HSE06 predicts that a carbon divacancy (Vac_{C}–Vac_{C}) in 4H-SiC (lowest-energy structure taken separately for each charge) (remark: its two charges lie on unlike sites or axes; not checked against measurements) has an E(1+/0) - E_VBM of 1.74 eV, a ∂(ε(+1/0) − E_VBM)/∂P of 4 meV/GPa and a pressure coefficient of the energy separation from the (+1/0) level up to the CBM of -1 meV/GPa. DD-r2SCAN predicts that a vacancy of Mg next to a vacancy of O in MgO (Fm-3m) (in its lowest form at each charge) (remark: not checked against measurements) has an E(0/1−) - E_VBM of 4.86 eV, a ∂(ε(0/-1) − E_VBM)/∂P of -4 meV/GPa and a pressure coefficient of the energy separation from the (0/-1) level up to the CBM of 68 meV/GPa.